DFT results

Au₄LaNaO₈ (I4̄)
functional: PBE+D3
remark: doubtful: it includes the strain energy of another functional's geometry
energy of formation: -1.0 eV per atom

CdLa₂S₄ (Fd3̄m)
functional: PBE
energy of formation: -1.7 eV per atom